Computed values

HSE run on triclinic La3Ga3Al (P-1), neutral lanthanum vacancy defect (next to 7 Ga and 4 La), 28-atom supercell, elemental reference states (remark: doubtful: it includes the strain energy of another functional's geometry) finished: formation energy = 3.10 eV
r²SCAN run on orthorhombic YSc2In3N6 (Pmm2), neutral indium vacancy defect (site 3 of 3), 24-atom supercell, elemental reference states finished: formation energy = 4.68 eV